Calculated properties

Crystal & System & Functional & Minimum bond length at F in the minimum-energy configuration at the domain wall [angstrom] & AIM charge of F (Bader partitioning) at its optimal site at the domain wall [e] & Minimum F bond length in the lower-energy domain [angstrom] & Bader charge on F in the energetically favored domain [e] \\
\hline
F in place of O at the head-to-tail 90° domain wall on (101) in tetragonal PbTiO3 & charge +1, defect at (0.5, 0.5, 0) of the non-polar parent's cell, one defect per 89 Å² of wall & r2SCAN+rVV10 & 2.08 & -0.82 & 1.98 & -0.80 \\
F in place of O at the 180° domain wall on (100) in polar orthorhombic (Pca21) HfO2 & with the tetragonal pattern reversed and the polar layers in register, charge +1, defect at (0.25, 0.75, 0.25) of the non-polar parent's cell, 3-fold O site, one defect per 51 Å² of wall & r2SCAN+rVV10 & 2.11 & -0.81 & 2.12 & -0.82 \\